Simulation summary

layered hexagonal Zn₀.₆₇Mg₀.₃₃O, held flat, with Sc substituted on 4.17% of cation sites and 2.08% of cation sites left vacant for charge compensation, zero external stress, random alloy modelled by one Zn₂₉Mg₁₆Sc₂O₄₈ SQS
functional: HSE06 on r2SCAN+rVV10 geometries
remark: not checked against measurements
highest filled level relative to the wurtzite phase's (aligned at the anions): -0.01 eV
lowest empty level relative to the wurtzite phase's (aligned at the anions): 0.10 eV